Simulation summary

Compound & Symmetry & Method & Remark & Heat of formation [eV atom⁻¹] \\
\hline
MgP2 & Pna2_1 & GGA-PBEsol & - & -0.36 \\
InPdRuAl & F-43m & r²SCAN & - & -0.48 \\
ordered In0.2Al0.8P0.6As0.4 & Imm2 & rSCAN & doubtful: it includes the strain energy of another functional's geometry & -0.63 \\
PdSi2 & Fm-3m & r²SCAN & - & -0.15 \\
ZnWTi2 & Fm-3m & HSE & doubtful: it includes the strain energy of another functional's geometry & -0.03 \\
Ti2Mo3WC3 & P3m1 & GGA-PBEsol & - & -0.41 \\
Cs2POF5 & I4mm & MS-PBEl & - & -2.55 \\
Au2As & Fm-3m & AM05 & - & 0.17 \\
PbBaF2Br2 & P4mm & MS1 & - & -2.43 \\
AsSBr & P63mc & PET-OMat-S+D3(BJ) (machine-learned potential) & - & -0.42 \\
Sn3C & R-3m & HSE & - & 0.61 \\
K3Cs2FrBr6 & C2/m & r²SCAN & - & -2.07 \\